DFT results

CH₃C(C)CH₂* → CH₃C(C)CH* + H* on Ru(101̄5) / rev-vdW-DF2 (remark: this method missed its lab check) / transition-state energy relative to the adsorbed reactant 0.30 eV
reaction Co(iPr-amd)2* → Co(CH3CH(CH2)NC(CH3)NCH(CH3)CH3)(iPr-amd)* + H* on Al/Co-terminated CoAl(110), iPr-amd: N,N'-diisopropylacetamidinate / r2SCAN+rVV10//rev-vdW-DF2 (remark: the same calculation in rev-vdW-DF2 missed its lab check; the energy of spin polarization is rev-vdW-DF2's; the program warned about an electronic state; may be off by tenths of an eV, from the treatment of spin; may be bound too weakly, as this method favours another spin; may be too high, as its change with spin is borrowed; the slab's lower magnetic state isn't used) / transition-state energy relative to the adsorbed reactant 0.13 eV